| Formula | Method | Remark | Single-path hop rate of a step-attached adatom along the step foot at 25 °C [s⁻¹] | Single-path hop rate of a step-attached adatom along the step foot at 100 °C [s⁻¹] | Single-path hop rate of a step-attached adatom along the step foot at 250 °C [s⁻¹] | Single-path hop rate of a step-attached adatom along the step foot at 400 °C [s⁻¹] |
|---|---|---|---|---|---|---|
| a single Mn adatom at a close-packed step of Au(100) | transition-state theory on RPBE with r2SCAN+rVV10's prefactor | the same calculation in r2SCAN+rVV10 missed its lab check on barriers | 75000 | 2.7e+06 | 1.6e+08 | 1.6e+09 |